First-principles data

1. hydrogenated amorphous silicon carbonitride (SiCN:H) with 21% H (modelled as Si46N32C26H28), reaction Si-H + HF → Si-F + H2 of one molecule with one Si-H bond, at one 1.49 Å bond picked as typical, with the attacked Si bonded to H at 1.49, N at 1.81, C at 1.94 and C at 2.13 Å, and the leaving H to 1 Si: PBE0-D3(BJ) on r²SCAN+rVV10 geometries (remark: the glass is a bond-switching model; this glass's gap and easiest reactions may be those of defects) calculated gap of the cell at Γ (before the molecule comes) 3.17 eV, calculated gap of the cell at Γ (with the molecule beside it, before it reacts) 3.06 eV, calculated gap of the cell at Γ (at the transition state) 2.99 eV, calculated gap of the cell at Γ (in the product) 3.16 eV
2. β-Si3N4(0001) with 6.0 NH2 and 6.0 NH per nm², band of the antisymmetric Si-N stretch of NH bonded to two Si (mixed with the bend of NH bonded to two Si; one mode per cell) at the reacting site before the step N-H* + MoF6 → N-MoF5* + HF, 1.5 nm² cell: PBEsol (remark: not checked against measurements; less sure, as it couples to atoms that were held) infrared intensity (per cell, field normal to the surface) 3.5 km/mol
3. molybdenum monophosphide (P6̄m2), isolated 0.8 nm thick (0001) slab, thickness 5 atomic layers, two Mo-terminated surfaces, plus an ordered top-side N adlayer, areal density 5.5 at./nm², T = 300 K, I ∥ [112̄0]: PBEsol on rescaled r²SCAN geometries (remark: not checked against measurements) ballistic conductance per width (Fermi level shifted by -0.2 eV) 5.33 G₀/nm, ballistic conductance per width (Fermi level shifted by -0.1 eV) 4.69 G₀/nm, ballistic conductance per width (Fermi level shifted by +0.1 eV) 4.26 G₀/nm, ballistic conductance per width (Fermi level shifted by +0.2 eV) 4.26 G₀/nm
4. clean (100)-oriented TiN surface, (1-ethyl-1,4-cyclohexadiene)(ethylbenzene)ruthenium adsorbed on a full inhibitor layer of butanal (bound by butanal → C4H7O* + ½ H2; 5.6 per nm²), surface cell area 1.78 nm², p = 10 Pa: transition-state theory on optB88-vdW//r²SCAN+rVV10 (remark: not checked against measurements; its electronic state is in doubt; with estimated vibrations) log10 of the equilibrium fractional coverage by the intact molecule, ignoring reactions (250 °C) -7.8
5. C at the bcc Nb Σ5 (310)[001] symmetric tilt GB, one impurity atom per 0.86 nm²: PBEsol (remark: only its sign in r2SCAN was checked against measurements; the two sides sheared, so it depends on the coverage) Rice-Wang change in the work of separation per solute atom (negative if embrittling) (solute at its most stable site on either fracture surface) 0.96 eV
6. 5-layer stack of WSe2 in AbA BcB CbC BcB CbC stacking, atomic planes listed from the bottom, A/B/C for anions and a/b/c for cations: optB86b-vdW (remark: not checked against measurements) lattice constant (fixed at the lone layer's) 3.297 Å, interlayer binding energy (per interface) 25.28 meV/Å², electrostatic potential step (vacuum above minus below) -50.8 mV, out-of-plane 2D polarization (positive upward) -0.450 pC/m
7. the Al adatom on Al-terminated θ-CuAl2(211), ideal cut, lowest-energy termination: r²SCAN + transition-state theory with r²SCAN vibrations (remark: this method missed its lab check on pure metals' adatoms; this ideal face wouldn't be stable in equilibrium) log10 of the defect's own diffusion coefficient in cm²/s at 300 °C (across [-111]) -9.1
8. Si0.5Ge0.5(100), with OH on each dimer's Si and H on its Ge, on alternate sides of the row, after replacing 2.4 OH per nm² by Cl, 1.23 nm^2 surface supercell: HSE06//r²SCAN+rVV10 (remark: one random arrangement of the alloy; r2SCAN+rVV10 missed its lab check on level shifts) shift of the vacuum level from the unmodified surface (against the potential deep in the slab) 0.70 eV
9. amorphous InGaZnO4, Zn atom (bonded to 5 O; 3.81 Å from the defect) at an O vacancy (charge +2; the missing O was bonded to 1 Ga and 2 Zn; nearest metals Zn at 2.0 Å, Zn at 2.0 Å, Ga at 2.6 Å, Ga at 2.9 Å and In at 3.7 Å): r²SCAN (remark: such values missed their lab check; a learned potential made the glass; includes a lasting rearrangement of the glass) quadrupole coupling C_Q of ⁶⁷Zn -25.1 MHz, field-gradient asymmetry η 0.54
10. gas-phase reaction e + C₂F₃Cl → C₂F₃ + Cl⁺ + 2e, parent molecule: chlorotrifluoroethylene: PBE0-D3(BJ)//ωB97X-D3(BJ) thermochemical threshold energy at 0 K 17.11 eV
11. gaseous Mo(iPr)Cl5, name: pentachloro(isopropyl)molybdenum: B2GP-PLYP-D3(BJ)//ωB97X-D3(BJ) (remark: not checked against measurements; spin-contaminated) vertical electron affinity 3.36 eV
12. CH3CC adsorbed on Si-terminated tetragonal MoSi2(112): r²SCAN+rVV10//rev-vdW-DF2 (remark: the same calculation in rev-vdW-DF2 missed its lab check; the surface itself rearranges) formation energy (against CH4(g) and H2(g)) 3.25 eV
13. interstitial O in amorphous Ga2O3, at a site where it rests at charge 0 as a peroxide ion, with O bonded to Ga at 1.93 Å, Ga at 1.95 Å, and O bonded to Ga at 1.93 Å: HISS (remark: a learned potential made the glass; not checked against measurements, and a related check on crystals missed; a single hole may be bound too weakly; one site in one model) transition level below conduction band (0/-1) 1.42 eV, transition level below conduction band (-1/-2) 1.84 eV, transition level above valence band (0/-1) 3.31 eV, transition level above valence band (-1/-2) 2.88 eV
14. an O vacancy near the interface of Al2O3 on 4H-SiC(0001), 4.8 Å into the amorphous Al2O3 from interface 1, the Si face, (0001), of 4H-SiC against Al2O3, at a site bonded to 4 Al: HSE06 (remark: one site in one model; a metastable level; a lower structure may be missing; this method missed its lab check) transition level above valence band of 4H-SiC (+2/+1) 1.83 eV, transition level below conduction band of 4H-SiC (+2/+1) 1.31 eV, transition level above valence band of amorphous Al2O3 (+2/+1) 3.89 eV, transition level below conduction band of amorphous Al2O3 (+2/+1) 1.55 eV
15. α-SiO₂(0001) (quartz) bearing 9.7 geminal Si-OH groups per nm², ordered monolayer of the aminosilane C10H17NSi (O-H* + R-SiMe2(NMe2) → O-SiMe2R* + HNMe2, R = phenyl), 2-molecule cell, 3.25 molecules/nm²: BEEF-vdW on rev-vdW-DF2 geometries (remark: this kind of calculation missed its lab check; such changes were mostly too negative; includes a rearrangement of the surface) change in work function on coating (the step in the vacuum level, with no band bending) -1.45 eV
16. Sn at the coincidence interface of Cu(111) with bcc Ta(110), one solute per 0.78 nm² of interface, lattice-matched at 14:10 surface cells with a 10.2° twist, mismatch strain of 3.1% and -2.7% taken up by Ta: r²SCAN (remark: this method missed its lab check; an idealized interface, with no sites tried inside the Ta; the conductor would break within itself first) Rice-Wang change in the work of separation per solute atom (negative if embrittling) (solute on the Cu fracture surface) -1.00 eV, change in the work of separation per area (solute on the Cu fracture surface) -0.21 J/m²
17. alpha-aluminium oxide (R3̄c), tungsten interstitial: DD-RSH-CAM (remark: a lower state may be missing; spin-orbit coupling matters here, and is left out; less sure for a partly filled d or f shell; an unsure finite-size correction; the host's gap may be too wide; the guest may have taken a host atom's site; this method missed its lab check) transition level above valence band (+6/+5) 2.04 eV, transition level below conduction band (+6/+5) 7.94 eV
18. aqueous cleavage of the Si-Si bond of Si(OSiH3)2(SiH3)-SiH3 (a cluster model of silicon under its native oxide) by HF, 3 added explicit waters, c(etchant) = 1 mol/L, along the associative path: PBE0-D3(BJ)/SMD//B3LYP-D4 (remark: this method missed its lab check; the change with temperature is unreliable) log10 of the Eyring rate per bond in s⁻¹ (80 °C, 1 mol/L of etchant) -1.1
19. Si dangling bond back-bonded to two Si and one O near the interface of the HfO₂/SiO₂/Si(001) stack, 0.5 Å into the Si from interface 4, the lower (001) face of Si against SiO2, total charge -1, reaction: Si-H + H in a bond of the channel → bare Si + H2: HSE06 + transition-state theory with a kT/h prefactor (remark: one path at one site in one model; the bonds that change differ from those named; this method missed its lab check) log10 of the zero-point-corrected forward rate per second (at 125 °C) -4.7, log10 of the zero-point-corrected forward rate per second (at 400 °C) 2.7
20. 3C-carborundum (F4̄3m), tin substitutional on carbon, charge state q = 0: r²SCAN displacement of Sn from the lattice site 0.00 Å
21. RuAl(110) (clean surface), O atom (bonded to O, and to Ru of the surface; one of 2 alike) of intact adsorbed O2, adsorbate coverage of 1.00 per nm²: r²SCAN ΔSCF on r²SCAN+rVV10 geometries (remark: not checked against measurements; at best metastable, as a reacted form is lower) core-level O 1s binding-energy shift (relative to O bonded to 2 H in gaseous H2O, after adding the adsorbate-free surface's work function) -4.31 eV, initial-state part of the O 1s shift (relative to O bonded to 2 H in gaseous H2O, after adding the adsorbate-free surface's work function) 2.21 eV, final-state (screening) part of the O 1s shift (relative to O bonded to 2 H in gaseous H2O, after adding the adsorbate-free surface's work function) -6.52 eV
22. In₂PtLi (Fm3̄m): PBEsol lattice constant a 6.512 Å
23. SiBr₄* → SiBr₃* + Br* on the Si-terminated tetragonal WSi₂(112) surface: rev-vdW-DF2 (remark: not checked against measurements) reaction energy (each species adsorbed separately) -1.69 eV
24. gas-phase reaction Ga(allyl)Me2 → GaMe2 + allyl: r²SCAN-D4//PBE0-D3(BJ) (remark: not checked against measurements) bond dissociation enthalpy at 298 K 225.3 kJ/mol